- Th2ZnAl3 [P6/mmm]: r²SCAN magnetization M 0.0 μB per atom
- CsLa2Br4Cl [I4/mcm]: r²SCAN magnetization M 0.0 μB per atom
- Ba3Fe2O6 [I4/mmm]: r²SCAN+U magnetization M 0.0 μB per atom
- Sc2Bi [P4/nmm]: r²SCAN magnetization M 0.2 μB per atom
- Sr7V2O6(PO4)2P2 [P-3m1]: r²SCAN+U magnetization M 0.0 μB per atom
- SrLa2Ti2O7 [I4/mmm]: GGA-PBE magnetization M 0.0 μB per atom
- MnFe2O4 (manganese ferrite) [Cm]: r²SCAN+U magnetization M 0.1 μB per atom; vs observed: MnFe2O4 (spinel, Fd-3m): saturation moment per atom = 0.657 μB
- LiMgIn2P3 [I-4m2]: r²SCAN magnetization M 0.0 μB per atom
- Y13Rh4Sb9Te4 [R3]: r²SCAN magnetization M 0.0 μB per atom
- Li2In2GeSe6 [Cc]: r²SCAN+rVV10 magnetization M 0.0 μB per atom
- Au2Sc3F15 [Cmmm]: r²SCAN+rVV10 magnetization M 0.0 μB per atom
- B1 yttrium nitride: GGA-PBE magnetization M 0.0 μB per atom
- Ta3Re3SiB2 [P-62m]: r²SCAN magnetization M 0.0 μB per atom
- LiZrCo4 [F-43m]: GGA-PBE magnetization M 0.7 μB per atom
- P2O5 [I213]: GGA-PBE magnetization M 0.0 μB per atom
- BaHg2Pb2 [I4/mmm]: r²SCAN magnetization M 0.0 μB per atom